Formula, Case, Theory, Remark, one third of the trace of the optical dielectric tensor
P21/c monoclinic ZrO2 with 3.12% La and 3.12% Y cation-site substitution and 1.56% compensating O-site vacancies, "zero pressure, one Zr30LaYO63 SQS", r²SCAN+rVV10, not checked against measurements, 4.84